La2Sn2O7 (space group Fd-3m)
functional: DFT-HSE06
total magnetic moment per atom: 0.0 μB/atom

Ca2La2O5 (space group No. 64)
functional: DFT-HSE06
total magnetic moment per atom: 0.0 μB/atom

Dy2Mo3O12 (space group No. 113)
functional: r2SCANh
remark: 4f moments left out
total magnetic moment per atom: 0.0 μB/atom

GdFeO3-type YVO3
functional: r2SCAN+rVV10
remark: the magnetic order is undecided
total magnetic moment per atom: 0.4 μB/atom

Er2InH2 (space group No. 139)
functional: DFT-HSE06
remark: 4f moments left out
total magnetic moment per atom: 0.0 μB/atom

BaLaCuS3 (space group No. 62)
functional: DFT-HSE06
total magnetic moment per atom: 0.0 μB/atom

CsPrCdTe3 (space group No. 63)
functional: r2SCAN+rVV10
remark: 4f moments left out
total magnetic moment per atom: 0.0 μB/atom

CuMg2CoN2 (space group Pmmm)
functional: DFT-r2SCAN
total magnetic moment per atom: 0.0 μB/atom

LiMg3Zn (space group Cmcm)
functional: DFT-r2SCAN
total magnetic moment per atom: 0.0 μB/atom

RbPbIO6 (space group No. 149)
functional: DFT-HSE06
total magnetic moment per atom: 0.0 μB/atom

LaRh6Si4 (space group P-6m2)
functional: DFT-r2SCAN
total magnetic moment per atom: 0.0 μB/atom

Sc4SbTe3 (space group No. 194)
functional: r2SCAN+D4
total magnetic moment per atom: 0.0 μB/atom